Calculated properties

r2SCAN+rVV10 run on CaO(100) deposited on Ca₄As₂O(001) finished: work of separation = 0.603 J m-2, minimum atom–atom distance between film and substrate = 2.40 angstrom, interface dipole = -1.23 eV
r2SCAN+rVV10 run on Li(100) deposited on HfSi(210) finished: work of separation = 1.52 J m-2, minimum atom–atom distance between film and substrate = 2.42 angstrom, work function of Li minus that of HfSi = -1.13 eV
r2SCAN+rVV10 with HSE06 band edges run on monolayer ZrSe3 on TiSe2 (remark: this method failed a lab check: a barrier's change between two contacts, against spectra) finished: barrier height ΦBn = 0.825 eV, barrier height ΦBp = 0.399 eV
DFT (r2SCAN) run on Y₃Cu₄Si₄ (#71) finished: theoretical density = 5.71 g/cc, E_hull (compound itself excluded from the hull) = 13 meV atom⁻¹, cohesive energy Ec = 4.91 eV atom⁻¹, DOS at the Fermi level = 0.20 per eV per atom
r2SCAN+rVV10 run on TiSi₂(010) (Fddd) deposited on BeO(11-20) (remark: this method failed a lab check: work of separation) finished: work of separation = 0.632 J m-2
r2SCAN+rVV10 run on hexagonal GaN(10-10) deposited on AlN(10-10) finished: work of separation = 4.93 J m-2, minimum atom–atom distance between film and substrate = 1.87 angstrom, interface dipole = 0.473 eV
r2SCAN+rVV10 run on Pm-3m TmIn3(100) on P63/mmc Ti2AlN(10-10) finished: work of separation = 1.69 J m-2, minimum atom–atom distance between film and substrate = 2.57 angstrom, work function of TmIn₃ minus that of Ti₂AlN = -0.471 eV
r2SCAN+rVV10 run on LiPd(0001) deposited on La₂GeI₂(0001) finished: minimum atom–atom distance between film and substrate = 2.95 angstrom, interface dipole = 0.601 eV
r2SCAN with hybrid band edges run on 4H-SiC covered by Al₀.₅Ta₀.₅O₁.₇₁N₀.₁₉ (remark: a learned potential made the glass; this method failed a lab check: barrier for electrons) finished: electron tunneling barrier = 0.246 eV
DFT (r2SCAN) run on MnFe₂Co₃ (#123) finished: heat of formation = -0.2 eV atom⁻¹
r2SCAN+rVV10 with HSE06 band edges run on SrSnO₃(010)/YCuS₂(100) finished: valence band offset Ev(SrSnO₃) − Ev(YCuS₂) = -2.66 eV, conduction band offset Ec(SrSnO₃) − Ec(YCuS₂) = -1.74 eV
r2SCAN+rVV10 run on Fm-3m LiF(100) on P4/nmm LaCuOS(001) finished: work of separation = 0.540 J m-2, minimum atom–atom distance between film and substrate = 2.22 angstrom, interface dipole = -1.06 eV
DFT (r2SCAN) run on Pt(Au) alloy at 550 K finished: minimum segregation energy = -0.383 eV, volume change per dissolved impurity atom = 1.98 Å³
DFT (r2SCAN) run on Zr₆N₅ (#12) finished: theoretical density = 7.06 g/cc, E_hull (compound itself excluded from the hull) = 0 meV atom⁻¹, cohesive energy Ec = 7.08 eV atom⁻¹, DOS at the Fermi level = 0.38 per eV per atom
HSE06 with r2SCAN's spin-orbit shift run on GaS on BiITe finished: computed Eg(BiITe) = 1.17 eV, computed Eg(GaS) = 3.30 eV
r2SCAN+rVV10 run on Cu₂ZnSiTe₄(001) deposited on Bi₂OS₂(001) finished: work of separation = 0.455 J m-2, minimum atom–atom distance between film and substrate = 2.29 angstrom, interface dipole = 0.499 eV
r2SCAN+rVV10 run on HfSiS(001) deposited on BaSrTi₂O₆(110) [perovskite (100)] (remark: this method failed a lab check: work of separation) finished: work of separation = 0.441 J m-2
r2SCAN+rVV10 run on IrF₃(01-12) deposited on rhombohedral Ga₂O₃(01-12) finished: work of separation = 1.75 J m-2, minimum atom–atom distance between film and substrate = 1.85 angstrom, interface dipole = 2.44 eV
r2SCAN+rVV10 run on TaAs₂(10-1) deposited on Ba₂ZrO₄(110) finished: minimum atom–atom distance between film and substrate = 1.84 angstrom, interface dipole = 1.75 eV
r2SCAN+rVV10 run on Pm-3m Cu3Au(100) on Fm-3m Cu(100), fit 4 finished: work of separation = 3.37 J m-2, minimum atom–atom distance between film and substrate = 2.38 angstrom, work function of Cu₃Au minus that of Cu = 0.0121 eV
HSE06 with spin-orbit coupling where it matters, over all directions run on Zn₃BeSe₄ (#215) finished: electron effective mass m* = 0.17 m_e
r2SCAN+rVV10 run on P63/mmc Ti(0001) on Fd-3m Si(111) (remark: this method failed a lab check: work of separation) finished: work of separation = 3.87 J m-2
r2SCAN+rVV10 run on BL CdBr₂ (remark: this method failed a lab check: normal stiffness) finished: normal interface stiffness (Knn) = 38.2 GPa/nm
r2SCAN+rVV10 run on Nb₃Te₄(10-10) deposited on LiTl(100) finished: work of separation = 1.10 J m-2, minimum atom–atom distance between film and substrate = 2.60 angstrom, work function of Nb₃Te₄ minus that of LiTl = 0.893 eV